Computed values

1L-SnS₂/1L-SnS was studied in r2SCAN+rVV10 with HSE06 band edges (remark: unreliable, as it has next to no gap), where its electron barrier from the lower sheet into the upper equals -1.70 eV.
1L-PtSe₂/1L-PtSSe was studied in r2SCAN+rVV10 with HSE06 band edges, where its electron barrier from the lower sheet into the upper equals -0.207 eV.